DFT results

Compound; Symmetry; Case; Method; Remark; Result
4H-SiC; P63mc; Cl on C's site next to vanadium (V, which isn't a vacancy) on Si's site, on the quasi-cubic site of C and the quasi-cubic site of Si, net spin 3 μB at charge +1 and 2 μB at charge 0; HSE06 + one-dimensional multiphonon theory; "the spin is unsure; depends on the cell's size; near or past the s-wave limit, so it only shows fast capture; such values missed their lab check badly, and real capture can be far faster"; "direct multiphonon capture cross-section at 300 K (electron capture at charge +1) 1.8e-13 cm²; direct multiphonon capture cross-section at 150 K (electron capture at charge +1) 3.3e-13 cm²; direct multiphonon capture cross-section at 450 K (electron capture at charge +1) 1.3e-13 cm²; direct multiphonon capture coefficient at 300 K (electron capture at charge +1) 3.5e-06 cm³/s; activation energy of the capture cross-section near 300 K (electron capture at charge +1) -0.02 eV"
monoclinic hafnium(IV) oxide; P21/c, #14; N_{i}–Ti_{Hf} center, total magnetic moment 1 μB for q = 0 and 0 μB for q = -1; DD-r²SCAN + one-dimensional multiphonon theory with HSE06 coupling; "one charge is never the lowest (negative U); depends on where the coupling is taken; such values missed their lab check badly, and real capture can be far faster"; direct multiphonon capture cross-section at 300 K (electron capture at charge 0) 3e-23 cm²